First-principles data

With BEEF-vdW, we obtain for Zr3CuN [Cmcm] a formation energy from the elements of -0.83 eV per atom.
With OFR2, we obtain for TaSn2 [P6422] a formation energy from the elements of 0.09 eV per atom.
Calculations on TaNi3 [Pmmn] with r2SCAN+rVV10 yield a formation energy from the elements of -0.34 eV per atom.
Calculations on the Ti-Cu compound TiCu₃ [Fm3̄m, No. 225] with vdW-DF2 (remark: doubtful: it includes the strain energy of another functional's geometry) yield a formation energy from the elements of 0.00 eV per atom.
Calculations on the Ti-Cd-Ag compound Ti₄CdAg [Pmmn, No. 59] with MACE-MPA-0 (machine-learned potential) yield a formation energy from the elements of -0.07 eV per atom.
With hybrid DFT (HSE06), we obtain for ordered In₀.₅Sc₀.₅N [P3̄m1, No. 164] (P-3m1 order with 25% unlike pairs) a formation energy from the elements of -0.89 eV per atom.
Calculations on Sc2CoAlGe [C2/m] with SevenNet-l3i5 (machine-learned potential) yield a formation energy from the elements of -0.69 eV per atom.
Calculations on Ir₃WO₈ (iridium tungsten oxide) [Immm, No. 71] with DFT (r2SCAN) yield a formation energy from the elements of -1.26 eV per atom.
With DFT-PBEsol, we obtain for InCrGaF₆ (indium chromium gallium fluoride) [C2, No. 5] a formation energy from the elements of -2.22 eV per atom.
With PET-OMAD-S (machine-learned potential), we obtain for Mo₂C (molybdenum carbide) [I4/mcm, No. 140] a formation energy from the elements of 0.09 eV per atom. Measurements on Mo2C (phase not stated) find a formation enthalpy of -11 kcal/mol (298 K, combustion calorimetry).
With AM05, we obtain for CaSrBa₂P₂O [Cmme, No. 67] a formation energy from the elements of -1.74 eV per atom.
With WC, we obtain for the Ta-Ni compound TaNi₇ [C2/m, No. 12] (remark: doubtful: it includes the strain energy of another functional's geometry) a formation energy from the elements of -0.17 eV per atom.
With WC, we obtain for the Sr-Cd-Bi compound SrCd₂Bi₂ [P3̄m1, No. 164] (remark: doubtful: it includes the strain energy of another functional's geometry) a formation energy from the elements of -0.38 eV per atom.
Calculations on the Ca-Co-Zn compound Ca₂Co₃Zn [R3̄m, No. 166] with MS0 (remark: doubtful: it includes the strain energy of another functional's geometry) yield a formation energy from the elements of -0.03 eV per atom.
Calculations on Sn₇Ge₄Pb [P3m1, No. 156] with PET-OMat-S (machine-learned potential) yield a formation energy from the elements of 0.08 eV per atom.
Calculations on Sn₇SSe₅Te [R3m, No. 160] with DFT-PBEsol yield a formation energy from the elements of -0.43 eV per atom.